Computed values

rVV10 gives substitutional As on the S site in GaInSSe (C2/m) (1 in every 6 substituted) a calculated largest energy gap near the Fermi level of 0.576 eV and a calculated energy gap between occupied and unoccupied states of 0.000 eV.
PET-OMAD-S (machine-learned potential) gives Ta16V2N9 (C2/m) (close pair) a pairwise interaction energy ΔE$_{int}$ (positive = repulsive) of -0.010 eV.